PBEsol predicts that MgLaZnIn2(1 0 0) surface (I-4m2) (film thickness 4.5 Å) has a density of states within about 0.2 eV of the Fermi energy of 0.748 states/eV per atom. r2SCAN+SOC predicts that HfZrAg (P4/mmm) has a density of states within about 0.2 eV of the Fermi energy of 0.420 states/eV per atom.